Computed values

## ScTiB4 (Immm)
r²SCAN results
remark: doubtful: it includes the strain energy of another functional's geometry
energy of mixing from TiB2 and ScB2 in the P6/mmm structure: 21.15 meV/atom